Simulation summary

According to r²SCAN, BaB$_4$S$_7$ in Pmn2$_1$ (at 300 K) has a lattice thermal conductivity of 5.8 W/(m K), an isotopically pure lattice thermal conductivity of 6.0 W/(m K), a lattice thermal conductivity in 100 nm grains of 3.4 W/(m K), a lattice thermal diffusivity of 3.2 mm²/s, an isochoric heat capacity of 1.84 MJ/(m³ K) and a heat capacity weighted anharmonic linewidth percent of frequency of 0.97.
According to r²SCAN+rVV10, Cu2HgSnTe3S in Cm (remark: without LO-TO splitting) has a highest zone-center phonon frequency of 296 cm⁻¹.
At the r²SCAN+rVV10 level, Ca3SnTe4 in P4/mmm shows a vibrational free energy (50 K) of 20 meV/atom, a vibrational free energy (100 K) of 13 meV/atom, a vibrational free energy (200 K) of -14 meV/atom, a vibrational free energy (298 K) of -53 meV/atom, a vibrational free energy (600 K) of -218 meV/atom and a vibrational free energy (1000 K) of -496 meV/atom.
At the r²SCAN+U level, CrSnO$_4$ in P2$_1$/c shows a rms displacement at 298 K (Cr, a) of 0.057 Å, a rms displacement at 298 K (Cr, b) of 0.058 Å, a rms displacement at 298 K (Cr, c) of 0.059 Å, a rms displacement at 298 K (Sn, a) of 0.062 Å, a rms displacement at 298 K (Sn, b) of 0.057 Å and a rms displacement at 298 K (Sn, c) of 0.054 Å.